a-InGaZnO (In:Ga:Zn = 2:2:1), O atom (bonded to 2 Ga and 1 Zn; 3.06 Å from the defect) at interstitial H (charge -1; as a hydroxyl; nearest metals Zn at 2.2 Å, In at 2.5 Å, In at 2.6 Å, Ga at 2.7 Å and Zn at 2.7 Å); r²SCAN (remark: such values missed their lab check; a learned potential made the glass; metals trap two of the electrons, and in HSE06 such forms are almost never as stable as charge +1; includes a lasting rearrangement of the glass); ¹⁷O quadrupolar coupling constant C_Q: 4.91 MHz; EFG asymmetry parameter η: 0.60
gas-phase reaction Al(C2H5)2(dmap) → Al(CH3N(CH2)CH2CH(CH3)O)(C2H5) + C2H6, dmap: 1-dimethylamino-2-propoxide; PBE0-D3(BJ); transition-state imaginary frequency, given as a positive number: 1387 1/cm; C-H bond length in the transition state (breaking bond): 1.571 Å; Al-C bond length in the transition state (breaking bond): 2.196 Å; dTS(C-H), forming bond: 1.396 Å
hydroxyl-covered monoclinic HfO2(-111) with OH densities of 2.3 nm⁻² (terminal) and 2.3 nm⁻² (bridging), surface Hf atom (bonded to 7 O; 1.6 Å below the adsorbate-free surface's top heavy atom) beside intact adsorbed CO, surface concentration Γ = 0.76 nm⁻²; PBEsol ΔSCF on r2SCAN+rVV10 geometries (remark: its lab check passed, but had no case like this; less sure for a transition metal in a compound); binding energy offset of the hafnium 4f7/2 photoemission peak from the substrate's own peak: 0.31 eV
dissociative attachment process e + RhFCl2 → Cl⁻ + RhFCl in the gas phase; r2SCAN-D4//ωB97X-D3(BJ) (remark: not checked against measurements); 0 K thermochemical limit for the reaction: -0.98 eV
gas-phase reaction MoO2Br2 + C6H5OH → MoO2(OC6H5)Br + HBr, second reactant: a molecular model of a phenolic hydroxyl; surface modeled: an oxidised carbon mask, or a resist; ωB97X-D3(BJ); entropy change of the reaction at 298 K and 1 bar: -18.3 J/(mol K); zero-point vibrational energy contribution to the heat of reaction: -12.8 kJ/mol
splitting of surface-bound CH2CH into surface-bound C2H2 and one hydrogen adatom on the nickel/silicon-terminated (010) face of NiSi (b the shortest axis, c the longest); rev-vdW-DF2 (remark: this method missed its lab check); energy barrier for the surface reaction from the adsorbed initial state: 0.77 eV
second transition state in the aqueous cleavage of the Si-O bond of SiH(OSiH3)2-OSiH3 (a cluster model of hydrogen silsesquioxane) by water, 3 further explicit waters, in pure water, associative path; at this point: H transfer; ωB97M-V/SMD//B3LYP-D4; Wiberg bond order between the central Si and the leaving O: 0.54; IAO charge on the central Si atom: 1.63 e; IAO charge on the leaving O: -1.01 e
a free-standing (001) film of 6 cation layers cut from tetragonal (P42/nmc) Hf0.5Zr0.5O2, indexed on a 3.6 × 3.6 × 5.2 Å cell, Hf and Zr in alternate planes, with 4 H2O taken up on each face per 26 Å² cell; r2SCAN+rVV10 (remark: not checked against measurements); bulk energy difference ΔE, parent phase minus monoclinic (P21/c) phase: 94.5 meV per cation
gaseous SrO, name: strontium monoxide; ωB97M-V without VV10//ωB97X-D3(BJ); μ: 9.81 D
Mo(CO)(PF3)⁻(g) → Mo(PF3)⁻(g) + CO(g); ωB97M-V//ωB97X-D3(BJ) (remark: not checked against measurements; a ground state's spin is unsure; spin-contaminated); dissociation energy at 0 K: 2.03 eV
H-precovered Si0.5Ge0.5(001)-(2×1), reaction site excepted, under −2.0% epitaxial strain to match Si, reaction SiHCl3(g) → SiHCl2* + Cl* (dissociative adsorption) at the two atoms of one dimer (bare Si and bare Si), 2.36 nm² simulation cell; transition-state theory on RPBE//r2SCAN+rVV10 (remark: r2SCAN+rVV10 missed its lab check on barriers; one random arrangement of the alloy); log10(rate/s⁻¹) per free site from the gas at 1 Torr, 400 °C: -3.1; log10(rate/s⁻¹) per free site from the gas at 1 Torr, 600 °C: -2.1; log10(rate/s⁻¹) per free site from the gas at 1 Torr, 800 °C: -1.4; log10(rate/s⁻¹) per free site from the gas at 1 Torr, 1000 °C: -0.9
Al adatom on the Al/Lu-terminated (100) surface of Cu3Au-type Al3Lu, most stable bulk-truncated termination; PBEsol (remark: not checked against measurements); ΔEf^eff vs. stoichiometric bulk at 300 °C: 1.19 eV